interstitial H in non-crystalline Sn-Zn oxide of metal ratio Sn:Zn = 1:1 (realization no. 6 of the 155-atom cell) was studied in r2SCAN + transition-state theory (remark: a learned potential made the glass; not checked against measurements), where its H/D diffusivity ratio, DH/DD, at 100 °C equals 1.0, its H/D diffusivity ratio, DH/DD, at 200 °C equals 1.1, its H/D diffusivity ratio, DH/DD, at 300 °C equals 1.1 and its H/D diffusivity ratio, DH/DD, at 400 °C equals 1.2.